First-principles data

Task: estimate the LDA result for Bi substituting for W in NbW2CN2 in P-6m2 (under -2.4% of biaxial strain in the (0001) plane (on the ordered crystal's own axes), 1 in 8) (remark: doubtful: it includes the strain energy of another functional's geometry).
Answer: ΔE_sub 8.44 eV

Task: estimate the PBEsol result for a (110)-oriented Li2ClF surface in P4/mmm, no. 123 (16.5 Å thick).
Answer: conduction band minimum below the vacuum level 1.22 eV

Task: estimate the r2SCAN result for Sb substituting for Ge (site 1 of 3) in Ge3SiO8 in P2 (1 in 6).
Answer: computed max. energy gap near EF 2.254 eV and computed energy of the lowest unoccupied state relative to the highest occupied state 0.000 eV

Q: What does r²SCAN+SOC give for the (11-20) surface of WRu in R-3m (8.3 Å film) (remark: doubtful: it includes the strain energy of another functional's geometry)?
A: The E_surf is 2.87 J m⁻².

Q: What does HSE06 give for a 2D slab of PtS2 in P-3m1, no. 164 (1-layer)?
A: The conduction band minimum below the vacuum level is 4.31 eV.

Task: estimate the PBEsol result for a (100)-oriented ordered Mg0.8Zn0.2O surface in C2/m, no. 12 (12.9 Å thick).
Answer: E_surf 3.08 J m⁻²

Task: estimate the PBE result for a 2D slab of 1T-SnSe2 (4 monolayers).
Answer: computed electronic band gap 0.58 eV
When bulk SnSe2 (CdI2 type (C6), P-3m1) is measured, the band gap is 1.0 eV (indirect).

Q: What does r2SCAN give for Ti6CN5 in P2/m?
A: The DOS near EF (about ±0.4 eV) is 0.383 states/eV per atom.

Task: estimate the PBE result for a neutral Pt vacancy in 1T-PtSe2 in P-3m1 (under +1.5% of biaxial strain in the (0001) plane, 27-atom cell, Pt-rich) (remark: doubtful: it includes the strain energy of another functional's geometry).
Answer: formation energy 1.87 eV

Q: What does PBEsol give for a (10-10)-oriented GaSc2N3 surface in P-3m1, no. 164 (10.8 Å thick)?
A: The ⟨dNN⟩ is 2.048 angstrom, the film thickness measured between the outermost atomic centers is 9.726 angstrom and the min. internuclear distance is 1.894 angstrom.

Task: estimate the r²SCAN+rVV10 result for a (110)-oriented rock-salt PbSe surface (6.6 Å thick).
Answer: computed electronic band gap 0.00 eV
Measurements on bulk PbSe (cubic, Fm-3m) find a band gap of 0.28 eV (298 K).

Q: What does PW91 give for Sn substituting for Al (site 2 of 4) in GaAl2P3 in P1 (1 in 8) (remark: doubtful: it includes the strain energy of another functional's geometry)?
A: The ΔE_sub is 2.06 eV.

Task: estimate the PBE result for Cd10SeSTe8 in Cm, no. 8.
Answer: crystal density 5.431 g/cm^3, ⟨dNN⟩ 2.784 angstrom, lattice parameter along the a axis 37.65 angstrom, lattice constant b 4.609 angstrom, c-axis lattice parameter 7.970 angstrom and lattice parameter β (conventional cell) 94.12 degrees

Q: What does PET-OMat-S (machine-learned potential) give for In2Al4As3P3 in P3m1?
A: The average volume per atom is 24.0 Å^3/atom.

Task: estimate the PBE result for ordered Hf0.5Zr2.5N4 in I-4, no. 82.
Answer: formation energy per atom -1.63 eV atom⁻¹

Q: What does GFN1-xTB (tight binding) give for AlTi3O6 in R3, no. 146?
A: The DOS near EF (about ±0.4 eV) is 0.543 states/eV per atom.

Task: estimate the PBEsol result for a thin film exposing the (100) face of ordered PtGe0.5Si0.5 (~10 Å thick ({110} of the parent tetragonal lattice), outermost Ge replaced by Sn) (remark: doubtful).
Answer: work function 4.34 eV

Q: What does PBE give for RuZrP in Pnma, no. 62 (remark: doubtful: it includes the strain energy of another functional's geometry)?
A: The formation energy per atom is -1.14 eV atom⁻¹.

Task: estimate the B3LYP result for CdRb2I2Cl2 in I4/mmm, no. 139.
Answer: computed electronic band gap 3.78 eV

Task: estimate the LAK result for a (010)-oriented Ga3InAl2Sb6 surface in Cm, no. 8 (19.7 Å thick).
Answer: computed electronic band gap 0.87 eV

Q: What does PET-OMat-S (machine-learned potential) give for Sn at the In position in ordered Sc0.6In0.4N in R-3m, no. 166 (substituted fraction x = 1/6)?
A: The ΔE_sub is 0.61 eV.

Q: What does PBEsol give for Ba at the Cs position in ordered Cs0.5K0.5H in R-3m, no. 166 (substituted fraction x = 1/7)?
A: The computed max. energy gap near EF is 2.089 eV and the computed energy of the lowest unoccupied state relative to the highest occupied state is 0.000 eV.

Q: What does rev-vdW-DF2 give for a sheet of PbI2 in Cmce (3 layers) (remark: doubtful)?
A: The hole effective mass mh* harmonically averaged over directions is 0.970 m_e.

Q: What does PBEsol give for a (11-20)-oriented Al6NiCoRu surface in P3m1, no. 156 (8.1 Å thick) (remark: doubtful)?
A: The DOS near EF (about ±0.2 eV) is 0.495 states/eV per atom.